Calculated properties

Calculations on gaseous C2F (name: fluoroethynyl radical) with r2SCAN-D4//ωB97X-D3(BJ) (remark: this method's mean absolute error is over its lab check's limit) yield an adiabatic electron affinity EA_ad of 2.99 eV.